Crystal, Space group, Case, Functional, Long-wave refractive index by independent particles, Long-wave birefringence by independent particles
BeAg2SiTe4, I-42m, "gap: HSE06, wavelength: 589, thickness: 500", "r²SCAN with independent particles and HSE06's gap, at long wavelengths", 2.96, 0.077